Simulation summary

Calculations on near-interface C interstitial in the nitrided SiO2/4H-SiC(11-20) stack (4H-SiC side of interface 2, 0.9 Å deep, C_1Si_2 in the +2 state, Si_4 in the -2 state) with HISS (remark: one site in one model; a metastable level in HSE06; the defect moves or rebonds away from this site; not converged with the cell's size; the same calculation in HSE06 missed its lab check) yield a position of the 0/-1 charge transition level relative to the valence-band maximum of 4H-SiC of 2.91 eV and a position of the -1/-2 charge transition level relative to the valence-band maximum of 4H-SiC of 2.39 eV.